Calculated properties

DFT (r2SCAN) gives Ag2HgSiSeTe3 (space group P1, No. 1) an energy relative to the Cm order with 67% unlike pairs of 59.62 meV/atom.
PET-OMAD-S (machine-learned potential) gives Ag2ZnSiSSe3 (space group P1) an energy relative to the Cm order with 67% unlike pairs of -29.74 meV/atom.
hybrid DFT (HSE06) gives LiCd2GaSe3S (space group P1) an energy relative to the Cm order with 67% unlike pairs of 22.54 meV/atom.
WC predicts that Cu2HgSiSeTe3 (space group P1) (remark: doubtful: it includes the strain energy of another functional's geometry) has an energy relative to the Cm order with 67% unlike pairs of 15.92 meV/atom.
DFT (r2SCAN) gives Cd3AlGa2Bi3Te3 (space group Cm, No. 8) (Cm-ordered, unlike-pair fraction 56%) an energy relative to the Cm order with 67% unlike pairs of -0.174 meV/atom.
MACE-MPA-0 (machine-learned potential) gives CuHg2GaSe3S (space group P1, No. 1) an energy relative to the Cm order with 67% unlike pairs of -10.75 meV/atom.
DFT (r2SCAN) gives Cd2Zn3SeSTe3 (space group Cm, No. 8) an energy relative to the Cm order with 67% unlike pairs of -9.624 meV/atom.
hybrid DFT (HSE06) predicts that Fe3Co6Ni2Pd4 (space group P1) (remark: doubtful: it includes the strain energy of another functional's geometry) has an energy relative to the Cm order with 67% unlike pairs of -7.679 meV/atom.
hybrid DFT (HSE06) predicts that Li2HgSiS3Se (space group Cm, No. 8) (Cm-ordered, unlike-pair fraction 50%) has an energy relative to the Cm order with 67% unlike pairs of 11.50 meV/atom.
SCAN predicts that Cs3PSeS2 (space group Cc, No. 9) (remark: doubtful: it includes the strain energy of another functional's geometry) has an energy relative to the Cm order with 67% unlike pairs of -0.967 meV/atom.
DFT (r2SCAN) predicts that Li2HgSiSSe3 (space group P1, No. 1) (P1-ordered, unlike-pair fraction 50%) has an energy relative to the Cm order with 67% unlike pairs of 7.901 meV/atom.